Calculated properties

## hexagonal YTlSeTe(11-20) (P-6m2), 6.3 Å thick film
r2SCAN results
ionization energy: 4.55 eV

## orthorhombic intermetallic MnAu2 (Pnma), neutral Au vacancy (site 2 of 2), Au-rich limit, 24-atom supercell
PBEsol results
formation energy: 1.14 eV

## triclinic AlSeO4F (P-1), neutral O vacancy (site 1 of 4), pure-element reservoirs, 28-atom supercell
LDA results
remark: doubtful: it includes the strain energy of another functional's geometry
formation energy: 1.13 eV

## Y2Pt3Cu (P63/mmc), (10-10) surface, 9.4 Å film
PBEsol results
density of states within about 0.2 eV of the Fermi level: 0.550 states/eV per atom

## Y4Sc3InN8 (Imm2), Hf substituting for Y (site 4 of 4), 1 in 8
AM05 results
remark: doubtful: it includes the strain energy of another functional's geometry
substitution energy: -0.79 eV

## tetragonal Y2SiS(100) (I41/amd), 11.2 Å thick film
optB88-vdW results
remark: doubtful: it includes the strain energy of another functional's geometry
surface energy: 0.96 J/m²

## tetragonal barium magnesium fluoride (Ba2MgF6) (I4/mmm), (100)-oriented surface, 6.0 Å thick film
WC results
theoretical smallest direct gap: 6.495 eV

## ZrTiAs2 (P63mc), Mn substituting for Ti, 1 in 8
HISS results
density of states within about 0.4 eV of the Fermi level: 0.269 states/eV per atom
spin polarisation near the Fermi level: 0.68 %
net spin moment of the cell: 5.683 μB
largest spin moment on one atom: 4.406 μB

## TiAgAl2 (P4mm)
PBEsol results
remark: without LO-TO splitting
highest zone-center phonon: 314 cm⁻¹

## monoclinic intermetallic Mg2Au3Ag4(100) (C2/m), 8.7 Å thick film
r2SCAN results
surface energy: 1.09 J/m²

## rhombohedral ThOHCl (R-3m), neutral O vacancy, pure-element reservoirs, 32-atom supercell
MACE-MPA-0+D3(BJ) (machine-learned potential) results
formation energy: 6.83 eV

## orthorhombic hafnium titanium nitride (HfTi2N2) (Immm), (100)-oriented surface, 7.7 Å thick film
PBEsol results
density of states within about 0.2 eV of the Fermi level: 0.843 states/eV per atom

## trigonal iridium nickel antimonide (IrNi2Sb6) (P-31m), Co substituting for Ni, on 1 of 6 sublattice sites
SOGGA results
density of states within about 0.4 eV of the Fermi level: 0.372 states/eV per atom

## SrCu2Se2 (P-3m1), (11-20) surface, 10.3 Å film
HSE06 results
ionization energy: 4.31 eV

## Ag2Al (C2/c), (100) surface, 10.6 Å film
r2SCAN results
theoretical band gap: 0.00 eV

## monoclinic yttrium scandium aluminum oxide (Y2ScAlO6) (P21/c), (010)-oriented surface, 5.5 Å thick film
HSE06 results
ionization energy: 6.69 eV